{"compound": "ScNb3C4", "space_group": "Cmmm, No. 65", "method": "r2SCAN", "spin polarization of the current (negative for minority spin) [%]": 0.00, "minimum plasma frequency over all directions [eV]": 4.84, "largest principal value of the plasma frequency tensor [eV]": 5.27, "product of bulk resistivity and electron mean free path [10⁻¹⁶ Ω m²]": 12.4, "ρλ along the best axis [10⁻¹⁶ Ω m²]": 11.4, "resistivity–mean free path product along the least favorable axis [10⁻¹⁶ Ω m²]": 14.0}
{"compound": "SrAl2Ge2", "space_group": "P-3m1", "method": "r2SCAN", "spin polarization of the current (negative for minority spin) [%]": 0.00, "minimum plasma frequency over all directions [eV]": 0.48, "largest principal value of the plasma frequency tensor [eV]": 0.93, "product of bulk resistivity and electron mean free path [10⁻¹⁶ Ω m²]": 272.6, "ρλ along the best axis [10⁻¹⁶ Ω m²]": 213.2, "resistivity–mean free path product along the least favorable axis [10⁻¹⁶ Ω m²]": 615.1}
{"compound": "zirconium tin carbide MAX phase", "method": "r2SCAN", "spin polarization of the current (negative for minority spin) [%]": 0.00, "minimum plasma frequency over all directions [eV]": 3.72, "largest principal value of the plasma frequency tensor [eV]": 5.41, "product of bulk resistivity and electron mean free path [10⁻¹⁶ Ω m²]": 14.7, "ρλ along the best axis [10⁻¹⁶ Ω m²]": 12.5, "resistivity–mean free path product along the least favorable axis [10⁻¹⁶ Ω m²]": 23.0}
{"compound": "Zr3InN", "space_group": "Cmcm, No. 63", "method": "r2SCAN", "spin polarization of the current (negative for minority spin) [%]": 0.00, "minimum plasma frequency over all directions [eV]": 1.93, "largest principal value of the plasma frequency tensor [eV]": 5.02, "product of bulk resistivity and electron mean free path [10⁻¹⁶ Ω m²]": 17.7, "ρλ along the best axis [10⁻¹⁶ Ω m²]": 9.3, "resistivity–mean free path product along the least favorable axis [10⁻¹⁶ Ω m²]": 51.1}